DFT results

| Formula | Case | Theory | Remark | Result |
|---|---|---|---|---|
| SiCl3 adsorbate on a tetragonal MoSi2(112) slab with Si termination and a pre-existing O adlayer of 12.1 atoms nm⁻² | cell cross-section 1.24 nm^2 | r2SCAN+rVV10//rev-vdW-DF2 | the same calculation in rev-vdW-DF2 missed its lab check on clean surfaces; the surface itself rearranges; the layer rearranges into a lower form than its reference; may include a further rebuilding of the surface | E_form (ref. HCl(g), SiH4(g), H2(g)) -3.00 eV |
| interstitial H near the interface of SiO2 on Si0.75Ge0.25(110) strained to Si | 5.2 Å into the amorphous SiO2 from interface 2, bonded to 1 O at charge +1, bonded to 1 Si at charge -1, Fermi level at the VBM of Si0.75Ge0.25, against H2 molecules | HSE06 | one site in one model; not checked against measurements | defect formation energy in charge state 0 2.38 eV |
| MoO2(HBr)(NH)Br adsorbed on Mo/N-terminated β-Mo2N(001) | - | rev-vdW-DF2 | this method missed its lab check; some starts fell apart, so it may be short-lived | formation energy referenced to solid Mo and gas-phase HBr, NH3, H2O and H2 -4.96 eV |
| Cl on O's site in amorphous InGaZnO4 (cooled at 3 K/ps) | at an O site originally bonded to Ga at 1.89 Å, Ga at 1.89 Å, Ga at 1.92 Å, Fermi level at the conduction band minimum, against ½Cl2 and ½O2 | HSE06 | a learned potential made the glass; not checked against measurements; one site in one model; includes a lasting rearrangement of the glass | formation energy in charge state +1 1.59 eV; formation energy in charge state -1 3.17 eV |